DFT results

With r²SCAN shifted to the HSE06 gap, we obtain for Sr2CeCu2S5 (space group C2/m, monoclinic) a n (E ∥ a, λ = 589 nm) of 2.67, a refractive index n_b at 589 nm of 3.17 and a refractive index at 589 nm normal to the ab plane of 3.34.